| Compound | Symmetry | Theory | Plasma frequency [eV] | Rms Fermi velocity [×10⁵ m/s] | Resistivity times mean free path [×10⁻¹⁶ Ω m²] | Lowest plasma frequency [eV] | Highest plasma frequency [eV] | Resistivity times mean free path along best axis [×10⁻¹⁶ Ω m²] |
|---|---|---|---|---|---|---|---|---|
| Zr3N2 | R-3c, rhombohedral | DFT-r2SCAN | 3.06 | 3.76 | 21.1 | 2.68 | 3.71 | 15.1 |
| Ca5Mg3 | I4/mcm, tetragonal | DFT-r2SCAN | 3.72 | 4.53 | 17.2 | 3.67 | 3.82 | 17.0 |